Compound  Symmetry  System  Method  Remark  Result
ordered Ga₀.₂₅Al₀.₇₅P₀.₅As₀.₅  Amm2, no. 38  -  LC-ωPBE  -  calculated band gap 6.19 eV
Ge₂Ni₂Np  I4/mmm, no. 139  (1 0 0) surface, 8.0 Å film  PBEsol+SOC  not the ground state  surface formation energy 1.34 J m⁻²
Cr₂MnV  I4/mmm, no. 139  cadmium-for-manganese substitution (Cd(Mn)), 1 in 8  PBEsol  -  density of states within about 0.4 eV of the Fermi energy 0.828 states/eV per atom
Ag₄Pd₃  Immm, no. 71  (0 1 0) surface, 5.9 Å film  PET-MAD-S 1.6 (machine-learned potential)  -  surface formation energy 1.34 J m⁻²
C₃Hf₄N  P4/mmm, no. 123  (1 1 0) surface, 11.4 Å film  r2SCAN  -  surface formation energy 1.75 J m⁻²
HfMo3Se2Te6  P3m1  Sb substituting for Te (site 6 of 6), 1 in 24  optB88-vdW  doubtful: it includes the strain energy of another functional's geometry  substitution energy E_sub 1.01 eV
Hf₂IrNi₃Si₄  P4̄m2, no. 115  aluminum-for-nickel substitution (Al(Ni)) (8-fold site), 1 in 12  SOGGA  -  density of states within about 0.4 eV of the Fermi energy 0.360 states/eV per atom
C₂ClCsN₂Ni  I4/mmm, no. 139  -  r2SCAN  -  largest local magnetic moment (spin contribution) 1.621 μ_B
AgAl₃Y₂Zn₄  P4̄m2, no. 115  neutral aluminum vacancy (V(Al)) (4-fold site), 30-atom cell, from the pure elements  HSE06  doubtful: it includes the strain energy of another functional's geometry  defect formation energy 1.20 eV
ordered HfSe₁.₂Te₀.₈  Cm, no. 8  two-dimensional crystal, 2 layers  HSE12s  doubtful: this k-mesh is coarse for a metal  EA 4.86 eV
Ca₂O₄Pt  Pbam, no. 55  sulfur-for-oxygen substitution (S(O)) (next to 2 Pt), 1 in 16  HSE06  -  a 5.883 Å; lattice constant b 9.596 Å; unit-cell parameter c 3.240 Å; mean dopant–neighbour distance over the 2 closest atoms 2.267 Å; volume change per atom 4.550 %
Cu₃La₂Pd  Fmmm, no. 69  neutral antisite palladium on the lanthanum sublattice (Pd(La)) (next to 8 Cu and 4 Pd), 36-atom cell  HSE06  -  density of states within about 0.4 eV of the Fermi energy 0.471 states/eV per atom
HfMn₂O₈W  Cmmm, no. 65  (0 1 0) surface, 3.5 Å film  PBEsol+SOC  not the ground state; doubtful: it includes the strain energy of another functional's geometry  surface formation energy 0.46 J m⁻²
ordered K₀.₅Na₀.₅CuTe  P3̄m1, no. 164  (112̄0) surface, 8.8 Å film  PBEsol  -  surface formation energy 0.45 J m⁻²
CuRu₅W₂  Amm2, no. 38  -  r²SCAN+SOC  -  density of states within about 0.4 eV of the Fermi energy 0.727 states/eV per atom
AuBaMg₂Si  I4mm, no. 107  indium-for-gold substitution (In(Au)), 1 in 5  rMS-RPBEl  -  density of states within about 0.4 eV of the Fermi energy 0.391 states/eV per atom
IrMg₂Nb  F4̄3m, no. 216  neutral iridium vacancy (V(Ir)), 64-atom cell, from the pure elements  LDA  doubtful: it includes the strain energy of another functional's geometry  defect formation energy 5.40 eV
HgF2  Fm-3m  (110) surface, 9.8 Å film  HSE06  -  calculated band gap 2.86 eV
Ti5WGe2Si2  Cmmm  (010) surface, 6.5 Å film  r²SCAN+SOC  -  calculated band gap 0.00 eV
GaHf₂Mn₃  R3̄m, no. 166  -  HSEsol  -  density of states within about 0.4 eV of the Fermi energy 0.587 states/eV per atom
O₃Sr  Aea2, no. 41  (1 0 0) surface, 11.7 Å film  r²SCAN+SOC  -  surface formation energy 0.55 J m⁻²
AlIn₄N₆Sc  P3m1, no. 156  tin-for-indium substitution (Sn(In)) (site 3 of 4), 1 in 16  r2SCAN  -  a 3.466 Å; unit-cell parameter c 16.80 Å; mean dopant–neighbour distance over the 4 closest atoms 2.085 Å; volume change per atom 0.287 %
Mo₃Nb₄V₂  P3̄m1, no. 164  (112̄0) surface, 4.5 Å film  r2SCAN  -  surface formation energy 2.62 J m⁻²
F₆Li₂W  P3̄1m, no. 162  neutral oxygen at an interstitial site (Oᵢ), 27-atom cell  r²SCAN+rVV10  -  density of states within about 0.4 eV of the Fermi energy 0.573 states/eV per atom
CdCN2  R-3m  Mn substituting for Cd, 6.25% Mn  HSE06  -  calculated largest E_g near the Fermi energy 3.355 eV; calculated HOMO-LUMO gap 3.355 eV; net spin magnetisation per cell 5 μ_B; largest local magnetic moment (spin contribution) 4.495 μ_B
L10 PtV  -  (1 1 0) surface, 13.2 Å film  PBEsol  -  work function 4.80 eV
PbSe₂Sn  -  neutral antisite lead on the selenium sublattice (Pb(Se)) (next to 3 Pb) in a sheet, 36-atom cell  HSE06  doubtful  EA 5.20 eV
IrNi5  P-62m  (10-10) surface, 15.0 Å film  PBEsol  -  work function 4.78 eV
Ga5AlAs3Sb3  Cm  neutral Ga vacancy (site 4 of 5), 36-atom cell  r2SCAN  -  calculated largest E_g near the Fermi energy 0.616 eV; calculated HOMO-LUMO gap 0.000 eV
MgHfZn  -  (100) film, about 8 Å thick, with In for the outermost Mg  PBEsol  -  density of states within about 0.2 eV of the Fermi energy 0.768 states/eV per atom
As₂C₂MnTi₃  P3m1, no. 156  boron-for-carbon substitution (B(C)) (next to 3 Mn and 3 Ti), 1 in 8  PBEsol  -  substitution energy E_sub 0.15 eV
Ca2Ag3AlSn4  P-4m2  neutral Ag vacancy (5-fold site), 30-atom cell, from the pure elements  PBEsol  -  defect formation energy 0.33 eV